[r2SCAN] BeHg3Te4 (P-4m2): lowest optical phonon at the zone centre (negative if imaginary) = 11.07 cm⁻¹
[r2SCAN] rhombohedral Y2In2BN5 (R-3m, #166): lowest optical phonon at the zone centre (negative if imaginary) = -522.2 cm⁻¹
[HSE06+D3(BJ)] trigonal Sn3S5Se (P31m, #157), under biaxial strain of -0.75% in the (0001) plane: lowest optical phonon at the zone centre (negative if imaginary) = 67.75 cm⁻¹
[r2SCAN] orthorhombic WInO4 (Cmmm, #65), ε_biax = +3% in the (001) plane, all other strains zero: lowest optical phonon at the zone centre (negative if imaginary) = 98.85 cm⁻¹